Hf₂NbSe₂Te₄ (P3m1, No. 156) was studied in rVV10, where its average volume per atom equals 28 A^3/atom. Within PET-OMat-S (machine-learned potential), Cu₂SiSe₃ (Imm2, No. 44) (remark: without LO-TO splitting) is found to have a highest Γ-point phonon frequency of 406 cm^-1. Within HSE12s, RhPSe (P2₁3, No. 198) (at 10 GPa) is found to have a calculated minimum vertical band gap of 2.317 eV. Sr₃Sc₄O₉ (R3, No. 146) was studied in MACE-MPA-0 (machine-learned potential) (remark: without LO-TO splitting), where its highest Γ-point phonon frequency equals 693 cm^-1.